formula  space group  system  theory  ionization energy [eV]
Zn2SiO4  I-42m  (101) surface, 12.1 Å film  HSE12  8.58